Simulation summary

crystal & symmetry & case & observed & functional & remark & result \\
\hline
Ti₄S₂Se₃Te₃ & #156 & As-for-Te substitution (site 3 of 3), substitution level 1/9 & - & DFT (LDA) & doubtful: it includes the strain energy of another functional's geometry & substitution energy 1.0 eV \\
HfNb₂CN₂ & #164 & - & - & DFT-PBEsol & - & lattice constant a 3.146 Å; lattice constant c 7.686 Å; density 10.19 g/cm³; mean distance to the nearest neighbour 2.200 Å; shortest distance between two atoms 2.188 Å \\
Fe₂AlGaF₁₀ & #12 & - & - & DFT-HSE06 & - & calculated band gap 3.9 eV \\
HfO₂ & #164 & - & HfO2 (phase not stated): density 10.108 g/cm³ (X-ray diffraction) & PBE+D3(BJ) & - & lattice constant a 3.227 Å; lattice constant c 4.633 Å; density 8.365 g/cm³; mean distance to the nearest neighbour 2.098 Å; mean spacing of the layers 4.633 Å \\
NiAl & - & (001)-oriented slab, around 10 Å in thickness, indices relative to the ordered structure's axes & - & DFT-PBE & - & density of states within about 0.2 eV of the Fermi level 0.581 states/eV per atom \\
AlIn₃NSb₃ & #160 & neutral In-on-Al antisite, (0001) biaxial strain ε = +1.2% (indexed on the ordered crystal's axes), 32 atoms per cell & - & PBE+D3(BJ) & - & calculated gap between filled and empty levels 0.000 eV \\
BeSiP2 & R3m & - & - & rSCAN & - & calculated band gap 0.5 eV \\
Hf3CN2 & I4/mmm & - & - & r2SCAN+D3(BJ) & - & density of states within about 0.4 eV of the Fermi level 0.211 states/eV per atom \\
HfMoN2O2 & C2/m & (110) surface, 3.7 Å film & - & HSE06@PBE & doubtful: the cells may differ in a second way, such as a distortion that only some of them made, so their differences needn't come from the stated change & calculated band gap 2.8 eV \\
alpha-SnSe & Pnma & sheet, 3 layers & - & rev-vdW-DF2 & - & mean distance to the nearest neighbour 2.759 Å; height between the outermost atoms 14.57 Å; mean spacing of the layers 5.815 Å \\
Sr₂ZrSnO₆ & #123 & - & - & DFT-PBEsol & - & density 5.806 g/cm³; mean distance to the nearest neighbour 2.212 Å; lattice constant a 5.781 Å; lattice constant c 4.118 Å; mean distance from Sr to its 12 nearest neighbours 2.898 Å \\
Ru₂PtNi(110) surface & #47 & film 8.7 angstroms in thickness & - & optB86b-vdW & - & density of states within about 0.2 eV of the Fermi level 1.601 states/eV per atom \\
rock-salt RbBr & Fm-3m & (001) surface, 6.8 Å film & - & DFT-PBEsol & - & electron affinity 1.5 eV \\
Cd3Zn2S2Se3 & Cm & (010) surface, 4.2 Å film & - & DFT-PBEsol & doubtful: it includes the strain energy of another functional's geometry & surface energy 0.4 J/m2 \\
InGaSeTe & #8 & two-dimensional structure, 1-layer & - & PBE+D3(BJ) & - & calculated band gap 1.2 eV \\
θ-Al2Cu & I4/mcm & - & band gap 0 eV (Al2Cu type, a metal, no gap) & DFT (LDA) & - & calculated band gap 0.0 eV \\
scheelite-type YAsO4 & I41/a & Hf substituting for Y, 1 in 4 & - & DFT-PBEsol & - & calculated widest gap near the Fermi level 1.777 eV; calculated gap between filled and empty levels 0.330 eV \\
MgMnMo₂N₄(112̄0) surface & #164 & film 4.3 angstroms in thickness & - & DFT-r2SCAN & doubtful: it includes the strain energy of another functional's geometry & surface energy 2.9 J/m2 \\
bcc Ta(001) surface & - & film 16.6 angstroms in thickness & Ta (bcc, Im-3m): mean surface energy 2.8 J/m² & DFT-PBE & - & surface energy 2.5 J/m2 \\
AuAl & P21/m & (010) surface, 8.7 Å film & bulk AuAl (monoclinic B31, P21/m): band gap 0 eV (metallic, no gap) & DFT-PBEsol & - & calculated band gap 0.0 eV \\
Y₄BiSb₃ & #221 & - & - & DFT-r2SCAN & - & bulk modulus 62 GPa \\
ZrTiMoSi₆ & #3 & Na-for-Zr substitution, substitution level 1/4 & - & MACE-MPA-0 (machine-learned potential) & - & substitution energy 3.6 eV \\
ordered Ta₀.₅Nb₀.₅C(110) surface & #123 & film 4.4 angstroms in thickness & - & DFT-PBEsol & doubtful & density of states within about 0.2 eV of the Fermi level 0.392 states/eV per atom \\
CoAgAl2 & P4mm & (110) surface, 9.0 Å film & - & MACE-MPA-0 (machine-learned potential) & - & surface energy 1.0 J/m2 \\